Simulation summary

monoclinic HfO$_{2}$, Sc$_{\mathrm{Hf}}$–Si$_{\mathrm{Hf}}$, charge 0, spin 1/2, about C1 symmetry, nucleus: Sc with 6 O at 2.05 to 2.27 Å, part of the defect, 3.04 Å from the atom with the most spin by hybrid DFT (HSE06) (remark: transition-metal guests' couplings missed their lab check; a lower, rearranged state exists) -> smallest-magnitude principal value of the ⁴⁵Sc hyperfine tensor -0.36 MHz, principal ⁴⁵Sc hyperfine coupling constant (second largest in magnitude) -0.51 MHz, largest-magnitude principal value of the ⁴⁵Sc hyperfine tensor 1.94 MHz, core contribution to the ⁴⁵Sc Fermi contact term 0.00 MHz
HfO$_{4}$Zr [Pc], Sc$_{\mathrm{Hf}}$, polar orthorhombic phase, Hf and Zr in alternate (001) planes, charge 0, spin 1/2, about C1 symmetry, nucleus: Sc with 7 O at 2.11 to 2.32 Å, part of the defect, 2.16 Å from the atom with the most spin by hybrid DFT (HSE06) (remark: transition-metal guests' couplings missed their lab check; a lower, rearranged state exists) -> smallest-magnitude principal value of the ⁴⁵Sc hyperfine tensor -14.3 MHz, principal ⁴⁵Sc hyperfine coupling constant (second largest in magnitude) -14.6 MHz, largest-magnitude principal value of the ⁴⁵Sc hyperfine tensor -15.3 MHz, core contribution to the ⁴⁵Sc Fermi contact term 1.47 MHz